{"formula": "clean (100)-oriented TiN surface", "case": "Cl atom (bonded to In, and to Ti of the surface; one of 3 alike) of intact adsorbed InCl3, coverage 0.86 per nm²", "xc": "r2SCAN+rVV10", "remark": "partly dissociated, with a bond stretched by over 18%", "d(Cl–In) [angstrom]": 2.82, "bond length between adsorbate Cl and surface Ti [angstrom]": 2.45, "z coordinate relative to the highest non-hydrogen atom of the slab without adsorbate [angstrom]": 2.4}